| crystal | symmetry | system | functional | remark | mean outward displacement of first-shell atoms from the defect site [Å] | maximum host-atom displacement [Å] |
|---|---|---|---|---|---|---|
| Cs2PtH4 | P42/mnm | neutral vacant cesium site (Va_Cs), supercell size: 28 atoms | DFT (r2SCAN) | - | 0.155 | 0.352 |
| GaAl7N7As | Pm | neutral vacant nitrogen site (Va_N) (site 1 of 7), supercell size: 32 atoms | DFT (r2SCAN) | - | -0.035 | 0.114 |
| Sn3SiGe4 | Amm2 | neutral Sn vacancy (next to 2 Ge, 1 Si and 1 Sn), 32-atom cell | DFT (r2SCAN) | doubtful: a label or description may not fit the structure that was computed | -0.631 | 2.233 |
| Pt2Pd9Ag | P4/mmm | neutral silver-on-palladium antisite defect (Ag_Pd) (site 4 of 4), supercell size: 24 atoms | DFT (r2SCAN) | - | 0.011 | 0.028 |
| LaPdCuZn | R3m | neutral vacant zinc site (Va_Zn), supercell size: 32 atoms | DFT (r2SCAN) | - | -0.050 | 0.107 |
| Mg8YAg4 | C2/m | neutral vacant silver site (Va_Ag), supercell size: 26 atoms | DFT (r2SCAN) | - | -0.025 | 0.143 |
| CaCuAl | I4/mmm | neutral vacant calcium site (Va_Ca), supercell size: 30 atoms | DFT (r2SCAN) | - | -0.103 | 0.270 |
| Cs2IrFCl5 | I4mm | neutral vacant chlorine site (Va_Cl) (site 2 of 2), supercell size: 36 atoms | DFT (r2SCAN) | - | 0.054 | 0.124 |
| Na2CdGeO4 | I-4 | neutral germanium-on-sodium antisite defect (Ge_Na) (site 1 of 2), supercell size: 40 atoms | DFT (r2SCAN) | - | -0.076 | 0.091 |
| Ti5NbRu6 | Immm | neutral titanium-on-ruthenium antisite defect (Ti_Ru) (next to 1 Nb and 7 Ti), supercell size: 24 atoms | DFT (r2SCAN) | - | 0.020 | 0.033 |
| Au3In4Sn2 | I-4m2 | neutral Au vacancy (next to 4 In and 4 Sn), 45-atom cell | DFT (r2SCAN) | - | -0.165 | 0.184 |
| LaHfAu2Ga2 | Amm2 | neutral Hf-on-Ga antisite, 24-atom cell | DFT (r2SCAN) | - | 0.011 | 0.679 |
| Au4In3Sn2Sb | P3m1 | neutral tin-on-gold antisite defect (Sn_Au) (next to 1 Au, 1 In and 6 Sn), supercell size: 30 atoms | DFT (r2SCAN) | - | 0.140 | 0.211 |
| ScCo4Al8 | I4/mmm | neutral vacant cobalt site (Va_Co), supercell size: 26 atoms | DFT (r2SCAN) | - | 0.010 | 0.085 |
| MgZn5S5Se | Pm | neutral vacant sulfur site (Va_S) (site 2 of 5), supercell size: 24 atoms | hybrid DFT (HSE06) | - | -0.136 | 0.717 |
| Ca2N | R-3m | neutral vacant nitrogen site (Va_N), supercell size: 36 atoms | DFT (r2SCAN) | - | 0.186 | 0.190 |
| ordered V3Sn0.5Ge0.5 | Pm-3 | neutral vacant germanium site (Va_Ge), supercell size: 32 atoms | DFT (r2SCAN) | - | 0.046 | 0.079 |
| ordered Mg0.25Cd0.75Se0.5Te0.5 | P3m1 | neutral vacant tellurium site (Va_Te) (site 3 of 4), supercell size: 48 atoms | DFT (r2SCAN) | - | -0.413 | 0.431 |
| NiRe2O8 | P-3m1 | neutral nickel-on-rhenium antisite defect (Ni_Re), supercell size: 33 atoms | r2SCAN+rVV10 | - | -0.083 | 0.510 |
| MgLa14Bi | P4/mmm | neutral vacant lanthanum site (Va_La) (site 5 of 5), supercell size: 32 atoms | DFT (r2SCAN) | - | -0.084 | 0.518 |
| MgMnO2 | C2/m | neutral vacant magnesium site (Va_Mg), supercell size: 32 atoms | DFT (r2SCAN) | - | 0.259 | 0.323 |
| NbW3S2Se6 | Imm2 | neutral selenium-on-tungsten antisite defect (Se_W) (next to 4 S and 2 Se), supercell size: 24 atoms | r2SCAN+D3(BJ) | - | 0.133 | 0.169 |
| RuPt4Cu2Al | P4/mmm | neutral aluminum-on-copper antisite defect (Al_Cu) (next to 4 Al and 8 Pt), supercell size: 32 atoms | DFT (r2SCAN) | - | 0.003 | 0.096 |
| SrLa2RuO6 | R-3 | neutral strontium-on-lanthanum antisite defect (Sr_La), supercell size: 30 atoms | hybrid DFT (HSE06) | - | 0.099 | 0.135 |